Calculated properties

| Compound | Space group | Method | Transverse speed of sound in a polycrystal [km/s] | Elastic Debye temperature [K] |
|---|---|---|---|---|
| GdY5Ag4Al2 | I4/mmm | SevenNet-0 (machine-learned potential) | 1.575 | 182.9 |
| NbAgAu3 | Cm | PET-OMat-S (machine-learned potential) | 1.458 | 188.0 |
| RbScGeBr2Cl4 | C2 | GGA-PBEsol | 1.261 | 133.0 |
| Ba2La2O2Se2S | C2/m | GGA-PBEsol | 2.100 | 235.1 |
| ScGaAl2N4 | Cmmm | GGA-PBEsol | 5.594 | 874.9 |
| PtRh | Pmmn | GGA-PBEsol | 2.708 | 371.8 |
| Ba4AsBr4Cl | Immm | PET-OMat-S (machine-learned potential) | 1.584 | 152.4 |
| NaZnCdAlSe3S | P1 | HSE | 2.064 | 235.2 |